Computed values

Within DFT-r2SCAN, Zn$_4$CdMg$_2$O$_7$ [#160] is found to have a formation energy from the elements of -1.92 eV atom⁻¹.
MnAu6Cd [C2/m] was studied in MS1 (remark: doubtful: it includes the strain energy of another functional's geometry), where its formation energy from the elements equals -0.20 eV atom⁻¹.
Within optB88-vdW, PbCdCs$_2$ [#63] is found to have a formation energy from the elements of -0.35 eV atom⁻¹.
RuIrCo6 [Pmm2] was studied in MACE-MPA-0 (machine-learned potential), where its formation energy from the elements equals 0.07 eV atom⁻¹.
AlCu$_2$Pt$_2$ [#166] was studied in WC (remark: doubtful: it includes the strain energy of another functional's geometry), where its formation energy from the elements equals -0.13 eV atom⁻¹.
Rh$_3$Sr$_4$P [#25] was studied in PET-OMat-S (machine-learned potential), where its formation energy from the elements equals -0.48 eV atom⁻¹.
Within DFT-r2SCAN, Al$_4$Rh$_3$Pt [#229] is found to have a formation energy from the elements of -1.11 eV atom⁻¹.
C$_8$H$_6$Br$_2$N$_2$ [#29] was studied in r2SCAN+D3(BJ), where its formation energy from the elements equals -0.09 eV atom⁻¹.
PdCo$_3$Mn$_4$ [#123] was studied in DFT (LDA) (remark: doubtful: it relaxed to a cell whose proportions differ from the given one's by over 8%), where its formation energy from the elements equals 0.14 eV atom⁻¹.
Within r2SCAN+rVV10, AlCd$_3$Ni$_4$ [#139] is found to have a formation energy from the elements of -0.08 eV atom⁻¹.
GaAlO3 [R3m] was studied in SCAN, where its formation energy from the elements equals -2.72 eV atom⁻¹.
AlHgCsF$_6$ [#149] was studied in OFR2, where its formation energy from the elements equals -2.67 eV atom⁻¹.